Calculated properties

At the RPBE on rescaled r2SCAN geometries level, an isolated [0001] wire in vacuum, 0.65 nm in diameter, of Re [P6₃/mmc, no. 194] (10 atoms per unit cell, T = 300 K, transport along the wire axis) (remark: not checked against measurements) shows a ballistic conductance (Fermi level shifted by -0.2 eV) of 7.12 G₀, a ballistic conductance (Fermi level shifted by -0.1 eV) of 6.40 G₀, a ballistic conductance (Fermi level shifted by +0.1 eV) of 6.00 G₀ and a ballistic conductance (Fermi level shifted by +0.2 eV) of 6.05 G₀.